Calculated properties

compound & space group & functional & remark & highest Γ-point phonon frequency [cm⁻¹] \\
\hline
tetragonal AuCu$_{2}$Hg & #119 & PET-MAD-S 1.6 (machine-learned potential) & without LO-TO splitting & 152 \\